Computed values

- Bi2GeTe4 [R-3m, no. 166], compare: mixture: DFT (LDA) calculated LDA band gap 0.36 eV [experiment: band gap 0.2 eV (0 K)]
- GaSb with 20% AlSb, doped with 10^19.87 cm⁻³ Be, grown at 700 °C with anion share 0.92 and 10^−3 bar of hydrogen, annealed at 350 °C: HSE (33% exact exchange) with PBEsol spin-orbit shift acceptor level measured from the valence-band edge 0.0146 eV
- YUSi [P4/nmm]: DFT-r2SCAN volume 22.5 Å3/atom
- MgGa3 [Pm-3m, no. 221]: DFT-r2SCAN crystallographic density Dx 5.45 g/cm3, cohesive energy of the solid 2.60 eV/atom, electronic DOS g(EF) 0.299 per eV per atom